DFT-r2SCAN run on Ga2S2Te in I41md, +0.75% isotropic strain within the (110) plane finished: static dielectric constant ε0 = 8.4
DFT-PBEsol run on CaZrF6 (calcium zirconium hexafluoride) in R-3, same cell size and shape as CaTiF6 finished: static dielectric constant ε0 = 6.2
DFT-PBEsol run on KRbAl2S4 in Pm finished: static dielectric constant ε0 = 9.2
DFT-r2SCAN run on SrZnGeS4 in I-4 finished: static dielectric constant ε0 = 9.2
DFT-PBEsol run on K2SCl4Br2 in I4/m finished: static dielectric constant ε0 = 10.0
DFT-PBEsol run on pyrite-type GeN2, under biaxial strain of +1.5% in the (001) plane, other dimensions fixed finished: static dielectric constant ε0 = 17.2
DFT-PBEsol run on CaGa2SiP3N in Cm (remark: doubtful) finished: static dielectric constant ε0 = 17.4
DFT-r2SCAN run on Sr2In2O5 in I-42m finished: static dielectric constant ε0 = 11.2